DFT results

gaseous Nb(tBu)F4⁻, doublet, anion of: (tert-butyl)tetrafluoroniobium by ωB97X-D3(BJ) → lowest Hirshfeld spin population on one F atom 0.01, highest Hirshfeld spin population on one F atom 0.06